## AuCu2Zn (space group #123), In_Zn, 1 of 8 replaced
DFT-PBEsol results
substitution energy: 0.44 eV

## Sr2SiO4(0 1 0) surface (space group #70), 12.7 Å thick film
DFT-HSE06 results
surface energy: 1.11 J/m2

## SrMo2Si2C (space group #123), neutral V_Si, 24 atoms/cell
DFT-r2SCAN results
mean outward shift of the defect site's first shell of neighbours: 0.105 Å
largest shift of a host atom: 0.134 Å

## Sc5RhAu4(1 1 0) surface (space group #123), 4.7 Å thick film
DFT (LDA) results
density of states within about 0.2 eV of the Fermi level: 0.931 states/eV per atom

## ScPt2 (space group #70), Ni_Pt (next to 6 Pt and 6 Sc), 1 of 16 replaced
DFT-PBEsol results
density of states within about 0.4 eV of the Fermi level: 0.364 states/eV per atom

## Ti2Ta4Nb (space group P-1), neutral Ta-on-Ti antisite, 35-atom cell
BEEF-vdW results
density of states within about 0.4 eV of the Fermi level: 1.429 states/eV per atom

## V8N (space group #136)
DFT-PBEsol results
formation energy: -0.38 eV/atom

## AgBiOSe (space group #129)
MACE-MPA-0 (machine-learned potential) results
shear modulus (Hill average): 22.68 GPa
Young's modulus (Hill average): 61.52 GPa
elastic constant C11: 123.2 GPa
elastic constant C12: 67.19 GPa
elastic constant C13: 48.34 GPa
elastic constant C33: 85.92 GPa

## CaNi2In2(0 0 1) surface (space group #12), 9.7 Å thick film
DFT-r2SCAN results
work function: 4.07 eV

## LaZnSi (space group #194), neutral V_La, 24 atoms/cell
r2SCAN+SOC results
density of states within about 0.4 eV of the Fermi level: 0.495 states/eV per atom

## Mg3IrCu2(10-10) surface (space group #164), 7.6 Å thick film
DFT (LDA) results
remark: doubtful
density of states within about 0.2 eV of the Fermi level: 0.347 states/eV per atom

## NbTi2C3 (space group #164)
HSE12 results
calculated band gap: 0.00 eV

## PtSSe (space group #12), As_Se (site 1 of 2), 1 of 8 replaced
HSE06+D3(BJ) results
calculated gap between filled and empty levels: 0.000 eV

## corundum-type V2O3 (space group R-3c), Cl substituting for O, 1 in 24
GAM results
remark: doubtful: it includes the strain energy of another functional's geometry
substitution energy: 3.79 eV

## Sc6GeTe3S2 (space group #5)
DFT-PBEsol results
longitudinal speed of sound in a polycrystal: 5.203 km/s
transverse speed of sound in a polycrystal: 2.958 km/s
elastic Debye temperature: 353.6 K

## LaCuRhGe2(1 0 0) surface (space group #119), 4.2 Å thick film
HSE03 results
density of states within about 0.2 eV of the Fermi level: 0.327 states/eV per atom

## ScHfPt4Al2 (space group #187), Zr_Hf, 1 of 4 replaced
DFT-r2SCAN results
density of states within about 0.4 eV of the Fermi level: 0.465 states/eV per atom

## BaAgBiS3 (space group P21/m), neutral Ba-on-Bi antisite, 24-atom cell, from the pure elements
DFT-HSE06 results
remark: doubtful: it includes the strain energy of another functional's geometry
formation energy: -2.54 eV

## AgMnSe2 (space group P-3m1)
DFT-HSE06 results
calculated band gap: 0.00 eV

## AgCu5(1 1 0) surface (space group #38), 6.7 Å thick film
DFT-PBEsol results
work function: 4.42 eV

## Cu2GeSeTe2 (space group Imm2)
DFT-PBEsol results
formation energy: -0.11 eV/atom

## Mg6ZnGa (space group #12), neutral Ga_Zn, 32-site supercell, all Δμ = 0 relative to the elemental phases
DFT-PBEsol results
formation energy: -0.12 eV

## Sc2S2Se (space group #71)
DFT-r2SCAN results
hole mass (harmonic mean over directions): 0.353 m_e

## SrCuSn2(0 0 1) surface (space group #63), 9.0 Å thick film
HSEsol results
calculated band gap: 0.00 eV